Q: What does DFT (PBEsol) give for SrCaPCl (P4/mmm)?
A: The energy of formation is -1.6 eV/atom.

Q: What does PET-OMAD-S (machine-learned potential) give for Bi2SnSr (I4/mmm) (uniaxial [110] strain of +1.6%)?
A: The energy relative to the unstrained cell is 1.083 meV/atom and the uniaxial stress, positive in tension is 0.703 GPa.

Q: What does PW91 give for In6PAs2Sb3 (Cm)?
A: The density of states within about 0.4 eV of the Fermi level is 0.431 states/eV per atom.

Task: estimate the DFT (r2SCAN) result for HfPbIn2O4 (P-3m1) (remark: doubtful: it relaxed to a cell whose proportions differ from the given one's by over 8%).
Answer: volume 19 Å³/atom

Task: estimate the DFT (r2SCAN) result for rock-salt cadmium(II) telluride.
Answer: density of states at the Fermi level 0.401 states/eV per atom and mean Fermi velocity 4.609 10⁵ m/s

Task: estimate the DFT (r2SCAN) result for beryllium selenate (I-4).
Answer: mean electron mass 0.73 m_e

Q: What does DFT (PBEsol) give for Cd5Se4Te (C2/m)?
A: The energy of formation is -0.4 eV/atom.

Q: What does DFT (PBEsol) give for CuThNaS3 (Cmcm)?
A: The energy of formation is -1.4 eV/atom.

Q: What does DFT (LDA) give for a free-standing 2D crystal of Sn3Ge5S4Se4 (strained +2% along both in-plane axes) (remark: doubtful)?
A: The ionization energy is 5.0 eV.

Task: estimate the DFT (PBE) result for ilmenite-type magnesium metastannate (3 GPa).
Answer: theoretical smallest direct gap 3.017 eV

Task: estimate the DFT (PBEsol) result for rhombohedral BiFeO3 (R3c) (+2% uniaxial strain along [0001], other dimensions held).
Answer: theoretical band gap 0.9 eV

Task: estimate the DFT (PBEsol) result for cadmium oxyorthosilicate (P4/nmm) (+1% biaxial strain parallel to (001)).
Answer: lattice constant a 6.885 Å, lattice constant c 4.956 Å, density 6.296 g/cm³, mean distance to the nearest neighbour 1.903 Å, shortest distance from Cd to its first shell of neighbours 2.145 Å and longest distance from Cd to its first shell of neighbours 2.488 Å
In the lab, unstrained Cd3SiO5 (P4/nmm) shows a = 6.835, c = 4.954 Å.